With a fit to the RPA's screening (on r2SCAN's bands), we obtain for ordered Ga₀.₅Al₀.₅N (P3m1) an inverse range of the screening of 1.40 Å⁻¹.

Calculations on Ra3Zr2O7 (I4/mmm) with r2SCAN meta-GGA yield a volume of 16.8 Å³/atom.

Calculations on La₂O₅Sn (Pnma) with r2SCAN meta-GGA yield a volume of 15.5 Å³/atom.

With HSE06 hybrid DFT, we obtain for K₂SnTe₃ (P-1) a calculated least direct gap of 2.04 eV, a calculated band gap with spin-orbit coupling of 1.67 eV, a density of 3.80 g/cm³ and an energy above competing phases of 6 meV/atom.

Calculations on the (210) Cr₄Mo₅ surface (I4/mmm) (ISPIN = 1) with DFT-LDA yield a surface energy of 3.58 J/m2.

With r2SCAN meta-GGA, we obtain for the (100) SnSr₂ surface (Pnma) a surface energy of 0.58 J/m2.

Calculations on InNi₂Sm₂ (Cmmm) with r2SCAN meta-GGA yield an energy of formation of -0.50 eV/atom.

With HSE06 with spin-orbit coupling, we obtain for As₂O₈PbSr₂ (R-3m) a calculated band gap of 4.90 eV.

Calculations on Cu2CdSnTeSe3 (Cm) with HSE06 hybrid DFT yield a calculated least direct gap of 0.56 eV and a calculated band gap with spin-orbit coupling of 0.46 eV.

With r2SCAN+rVV10, we obtain for CPbZr₂ (P6₃/mmc) a volume of 18.5 Å³/atom.

Calculations on Na2MoO4 (Fd-3m) with G0W0 from r2SCAN (with r2SCAN's spin-orbit coupling added) yield a calculated least direct gap by G0W0 with spin-orbit coupling of 7.50 eV and a calculated excess of the least direct gap over the band gap by G0W0 with spin-orbit coupling of 0.01 eV.

Calculations on the (01-12) ordered TbSe₀.₅S₀.₅ surface (R3m) with r2SCAN meta-GGA (remark: on the Tb side of (01−12), next to Tb) yield a barrier to splitting adsorbed NH3 in r2SCAN of 0.55 eV, an energy of NH3's fragments side by side in r2SCAN of -2.90 eV and a transition-state energy for splitting NH3 in r2SCAN of -0.467 eV.

With r2SCAN meta-GGA, we obtain for RbC₃O₃ (rubidium rhodizonate) (C2/m) an energy of formation of -1.01 eV/atom.

Calculations on Ir₆MnRe (P4/mmm) with r2SCAN meta-GGA yield an energy of formation of -0.24 eV/atom.

Calculations on Ag₈ClCu₁₆Sb₈Te₃₂ (Cm) (ISPIN = 1) with r2SCAN+rVV10 yield a density of 6.16 g/cm³, a cohesive energy of 3.04 eV/atom and a states at Fermi level of 0.204 per eV per atom.

Calculations on BaIn₂Sb₄ (Pnma) with r2SCAN+rVV10 yield a volume of 32.7 Å³/atom.